Computed values

In in P63/mmc, (0001) surface, 5.4 Å film
functional: DFT (PBEsol)
density of electronic states g(E) within roughly 0.2 eV on either side of the Fermi level: 0.667 states/eV per atom

Sn4GeSeTe4 in R3m
functional: DFT (PBEsol)
formation energy: -0.27 eV per atom

Al4P2AsSb in Pm, Si_P (site 2 of 2), with 12.5% silicon
functional: DFT (PBE)
remark: doubtful
M_tot per cell: 0.005 Bohr magnetons
largest on-site spin moment: 0.001 Bohr magnetons

spinel ZnGa2O4
functional: PW91
average volume per atom: 10.8 A^3/atom